First-principles data

r²SCAN-D4//ωB97X-D3(BJ) predicts that ScBr3 + GeH3 → ScBr2 + GeH3Br (abstraction, gas phase) (remark: the same calculation in ωB97M-V missed its lab check on activation energies; the saddle lies below the separated products; a lower saddle may exist) has a ΔH‡(298 K) relative to separated reactants on the doublet surface of 14.1 kJ/mol. PBE0-D3(BJ)//ωB97X-D3(BJ) gives the gas-phase abstraction by a Br atom from Ru(C4H6)(PhEt) giving Ru(cyclo[C(CHCH3)CHCHCHCHCH])(CH2CHCHCH2) and HBr (PhEt: ethylbenzene) (remark: the same calculation in ωB97M-V missed its lab check on activation energies; the saddle lies below the separated products) a ΔH‡(298 K) relative to separated reactants on the doublet surface of -40.0 kJ/mol. CCSD(T)//ωB97X-D3(BJ) gives Sn(OH)Cl3 + H2O → Sn(OH)2Cl2 + HCl (gas-phase protonolysis) (remark: the same calculation in ωB97M-V missed its lab check on activation energies; the saddle lies below the separated products; its basis overbinds saddles with such heavy atoms, so the barrier is probably too low) a 298 K activation enthalpy for the singlet channel measured from the separated-reactant asymptote of 49.8 kJ/mol. PW6B95-D3(BJ)//ωB97X-D3(BJ) predicts that the vapor-phase conversion of Co(CH2CHCH2)(CO)3 to Co(CH3CH(CH3)O)(CO)3 by protonolysis with CH3CH(CH3)OH (byproduct CH3CHCH2) (remark: the same calculation in ωB97M-V missed its lab check on activation energies) has a ΔH‡(298 K) relative to separated reactants on the triplet surface of 99.8 kJ/mol. PBE0-D3(BJ)//ωB97X-D3(BJ) gives the gas-phase protolysis TaH2(CH3O)3 + H2 → TaH3(CH3O)2 + CH3OH (remark: the same calculation in ωB97M-V missed its lab check on activation energies; the saddle lies below the separated products) a 298 K activation enthalpy for the singlet channel measured from the separated-reactant asymptote of 102.0 kJ/mol. PW6B95-D3(BJ)//ωB97X-D3(BJ) predicts that the gas-phase protolysis Pt(MeCp)(CH3)F2 + HF → Pt(MeCp)F3 + CH4 (remark: the same calculation in ωB97M-V missed its lab check on activation energies) has a 298 K activation enthalpy for the singlet channel measured from the separated-reactant asymptote of 156.1 kJ/mol. r²SCAN-D4//ωB97X-D3(BJ) gives VOCl3 + HCOOH → VO(HCOO)Cl2 + HCl (gas-phase protonolysis) (remark: the same calculation in ωB97M-V missed its lab check on activation energies; the saddle lies below the separated products) a 298 K activation enthalpy for the singlet channel measured from the separated-reactant asymptote of 15.8 kJ/mol. ωB97M-V//ωB97X-D3(BJ) predicts that the gas-phase protolysis Mo(NH2)2Cl3 + NH3 → Mo(NH2)3Cl2 + HCl (remark: this method missed its lab check on activation energies; the saddle lies below the separated products) has a ΔH‡(298 K) relative to separated reactants on the doublet surface of 3.0 kJ/mol. PW6B95-D3(BJ)//ωB97X-D3(BJ) gives Ti(OH)3Br + H2O → Ti(OH)4 + HBr (gas-phase protonolysis) (remark: the same calculation in ωB97M-V missed its lab check on activation energies; the saddle lies below the separated products) a 298 K activation enthalpy for the singlet channel measured from the separated-reactant asymptote of 18.2 kJ/mol. PW6B95-D3(BJ)//ωB97X-D3(BJ) gives CrO2Cl2 + N2H4 → CrO2(NH2NH)Cl + HCl (gas-phase protonolysis) (remark: the same calculation in ωB97M-V missed its lab check on activation energies) a 298 K activation enthalpy for the singlet channel measured from the separated-reactant asymptote of 15.7 kJ/mol. r²SCAN-D4//ωB97X-D3(BJ) gives the gas-phase silylation Ni(EtCp)2 + SiH4 → Ni(EtCp)(SiH3) + EtCpH (EtCpH: 1-ethylcyclopentadiene) (remark: not checked against measurements; the saddle lies below the separated products) a ΔH‡(298 K) relative to separated reactants on the triplet surface of 130.4 kJ/mol. PW6B95-D3(BJ)//ωB97X-D3(BJ) predicts that the gas-phase oxidative addition of N2H4 to Pt(CH2CHCH2)2 to form Pt(CH2CHCH2)2(NH2)2 (remark: the same calculation in ωB97M-V missed its lab check on activation energies; spin-contaminated) has a 298 K activation enthalpy for the singlet channel measured from the separated-reactant asymptote of 214.3 kJ/mol.